Computed values

Crystal  Symmetry  System  Method  Remark  Result
PbRu$_2$Cr  R$\bar{3}$m  on the lattice of CrRu2Sn  DFT-r2SCAN  -  magnetic moment 0.0 μB per atom
BeCdSi2P4  I-4  -  mBJ  doubtful  electron effective mass 0.38 electron masses
ordered ZnGe$_{0.5}$Si$_{0.5}$Sb$_{0.5}$P$_{1.5}$  P1  -  PET-MAD-S 1.6 (machine-learned potential)  -  lowest optical phonon at the zone centre (negative if imaginary) 83.42 cm⁻¹
Zr$_2$N$_2$O  C2/m  -  MS0  doubtful: it includes the strain energy of another functional's geometry  formation energy -2.2 eV per atom
Al4AsSb3  R3m  -  DFT-HSE06  -  calculated smallest direct gap 1.094 eV; hole mass (harmonic mean over directions) 0.215 m_e; shear modulus (Hill average) 34.66 GPa; Young's modulus (Hill average) 87.10 GPa; elastic constant C11 110.6 GPa; elastic constant C12 35.94 GPa
LiTa$_2$  P2$_1$/m  at 20 GPa  CHGNet 0.3.0 (machine-learned potential)  -  volume 15 Å³ per atom
IrKSe$_2$  R$\bar{3}$m  -  DFT-HSE06  -  calculated smallest direct gap 2.150 eV; hole mass (harmonic mean over directions) 0.897 m_e
Sr2AgMg  Amm2  -  DFT-r2SCAN  -  density of states within about 0.2 eV of the Fermi level 0.721 states/eV per atom; mean Fermi velocity 4.610 10⁵ m/s; Drude plasma energy (mean over directions) 3.906 eV; resistivity times mean free path, ρλ (mean over directions) 19.12 10⁻¹⁶ Ω m²
TlRbI$_2$  R3m  -  PET-MAD-S 1.6 (machine-learned potential)  without LO-TO splitting  highest zone-center phonon 80 cm⁻¹
SrPdAg4  P-6m2  -  SG4  -  volume 20 Å³ per atom
PdSrCl$_6$  R$\bar{3}$  -  GLLB-SC  doubtful  hole mass (harmonic mean over directions) 3.407 m_e
InSc$_2$YN$_4$  P$\bar{4}$2m  -  rSCAN  -  volume 16 Å³ per atom